First-principles data

Calculations on Ti2Co3Sn (space group P-3m1) with r2SCAN yield a mean Bader atomic volume of titanium of 9.8 Å³, a mean Bader atomic volume of cobalt of 15.0 Å³ and a mean Bader atomic volume of tin of 17.8 Å³.